{"formula": "V_O in a-InGaZnO4 (cooling rate 3 K/ps)", "case": "168-atom sample no. 1, Fermi level at the conduction band minimum, against ½O2", "xc": "DFT-HSE06", "remark": "a learned potential made the glass; not checked against measurements", "formation energy at the most stable site in charge state 0 [eV]": 2.67}